Within r2SCAN+rVV10, an inhibitor layer of butanethiol (bound by BuSH + NH2* → C4H9S* + NH3) on amorphous Si3N4 with 4.3 NH2 and 4.3 NH per nm² (1.16 nm² cell, 0.9 molecules per nm²) (remark: one patch of a glass that a learned potential made; the slab has a lower form; this layer may not form) is found to have a mean length of the S-Si bonds to the surface of 2.15 Å, a mean Bader charge of a molecule's largest adsorbed fragment of -0.73 e and a change in the cell's dipole moment from the uninhibited surface (positive if its positive end points outward) of -0.18 e Å.
Within r2SCAN+rVV10, an inhibitor layer of butanethiol (bound by BuSH + OH* → C4H9S* + H2O) on a-SiO₂ (4.1 OH/nm²) (surface cell area 1.45 nm², 0.7 molecules nm⁻²) (remark: one patch of a glass that a learned potential made; the slab has a lower form; this layer may not form) is found to have a mean length of the S-Si bonds to the surface of 2.10 Å, a mean Bader charge of a molecule's largest adsorbed fragment of -0.68 e and a change in the cell's dipole moment from the uninhibited surface (positive if its positive end points outward) of -0.14 e Å.
An inhibitor layer of butanethiol (bound by BuSH + Cl* → C4H9S* + HCl) on Si(100)-(2×1), with one Cl on each dimer atom (1.18 nm² cell, 0.8 molecules per nm²) was studied in r2SCAN+rVV10 (remark: this layer may not form), where its mean length of the S-Si bonds to the surface equals 2.11 Å, its mean Bader charge of a molecule's largest adsorbed fragment equals -0.62 e and its change in the cell's dipole moment from the uninhibited surface (positive if its positive end points outward) equals 0.31 e Å.